First-principles data

1. LaCoAl [C2/m], (010) surface, 8.9 Å film: WC WF 3.0 eV
2. LaRuIn [P-62m], (10-10) surface, 12.9 Å film: vdW-DF-cx computed E_gap 0.0 eV
3. Y3As2Bi [P-3m1], (10-10) surface, 14.3 Å film: WC WF 3.9 eV
4. Mo2VSe5Te, tungsten substitutional on molybdenum (W_Mo) (next to 4 Se and 2 Te) in a sheet, site fraction 1/6: r²SCAN cell length a 3.362 angstrom, unit cell dimension b 17.53 angstrom, thickness between the outermost atoms 3.537 angstrom, mean dopant-site bond length (CN = 6) 2.591 angstrom, relative change in area per atom 0.025 %
5. hexagonal YCuP [P6_3/mmc, hexagonal], neutral copper-on-phosphorus antisite (CuP), 24-atom supercell: r²SCAN average DOS within approximately ±0.4 eV of the Fermi level 0.539 states/eV per atom
6. TiCoNiZn [F-43m], (110) surface, 4.1 Å film: r²SCAN surface energy γ 2.0 J m-2
7. orthorhombic BiSbOS2 [Cmc2_1, orthorhombic]: r²SCAN strong optical absorption onset E_onset at 10 μm⁻¹ 2.244 eV, R(589 nm) 36.14 %, RI at 589 nm 3.986, RI at 193 nm 1.277, 193 nm extinction coefficient 2.065
8. monoclinic WPt4Cu3 [C2/m, monoclinic], neutral copper-on-platinum antisite (CuPt), relative to the pure elements, supercell of 32 atoms: r2SCAN+SOC (remark: doubtful: it includes the strain energy of another functional's geometry) formation energy 0.8 eV
9. Ti8N4O [P-4m2], Cl substituting for N (site 2 of 3), 1 in 8: HSE06 substitution energy 4.4 eV
10. monoclinic Zr3CoBi(0 1 0) [P2_1/m, monoclinic], 7.9 Å slab: HSEsol computed E_gap 0.0 eV
11. rhombohedral Mg5Y [R32, rhombohedral], neutral vacant magnesium site (VMg) (next to 10 Mg and 2 Y), 24-atom supercell: LDA average DOS within approximately ±0.4 eV of the Fermi level 0.596 states/eV per atom
12. monoclinic In4Ga3AlAs8 [Pm, monoclinic], neutral vacant gallium site (VGa) (site 1 of 3), relative to the pure elements, supercell of 32 atoms: HSE06 (remark: doubtful: it includes the strain energy of another functional's geometry) formation energy 4.2 eV
13. rhombohedral Co3Cu4 [R-3m, rhombohedral], nickel substitutional on copper (NiCu) (next to 6 Co and 6 Cu), 25% Ni-doped: WC average DOS within approximately ±0.4 eV of the Fermi level 0.957 states/eV per atom, DOS spin polarization near EF -63.15 %, cell spin magnetic moment 5.456 Bohr magnetons, largest atomic spin magnetic moment 1.631 Bohr magnetons
14. rhombohedral PtCu6(10-11) [R-3m, rhombohedral], 3.5 Å slab: r2SCAN+D3(BJ) (remark: doubtful) average DOS within approximately ±0.2 eV of the Fermi level 0.245 states/eV per atom
15. tetragonal CaRhGa3 [I4mm, tetragonal]: HSE06 (remark: doubtful: it includes the strain energy of another functional's geometry) E_form -0.6 eV per atom
16. Sc2Te3 [P21/m]: r²SCAN E_form -1.4 eV per atom
17. hexagonal Ti5Sn4 [P6_3/mcm, hexagonal], neutral vacant tin site (VSn) (9-fold site), 36-atom simulation cell, Ti-rich chemical potentials: PBEsol formation energy 2.8 eV
18. Ba2AuIn4Ge3 [P-4m2], neutral Ba vacancy, 30-atom cell, from the pure elements: r²SCAN formation energy 2.9 eV
19. CrPd2Au6 [C2/m], (100) surface, 11.5 Å film: LDA (remark: not the ground state) average DOS within approximately ±0.2 eV of the Fermi level 0.511 states/eV per atom, DOS spin polarization near EF 35.43 %, largest atomic spin magnetic moment 3.646 Bohr magnetons
20. cubic Cr6GaGe [Pm-3, cubic], tin substitutional on gallium (SnGa), site fraction 1/4: r2SCAN+SOC average DOS within approximately ±0.4 eV of the Fermi level 0.710 states/eV per atom
21. Ag2Cu3, (101) film, about 8 Å thick: vdW-DF-cx average DOS within approximately ±0.2 eV of the Fermi level 0.335 states/eV per atom
22. BaZnGa [Pnma], neutral Zn vacancy, 24-atom cell, from the pure elements: PET-OMAD-S (machine-learned potential) formation energy 0.8 eV
23. monoclinic Fe5CoNi2 [P2/m, monoclinic], two solute atoms far from each other: PBEsol+DMFT largest local d moment surviving at long times in the paramagnet 2.196 Bohr magnetons, largest instantaneous d-shell magnetic moment 2.564 Bohr magnetons
24. monoclinic Sn2Si6C7Ge [Cm, monoclinic]: r²SCAN average DOS within approximately ±0.4 eV of the Fermi level 0.061 states/eV per atom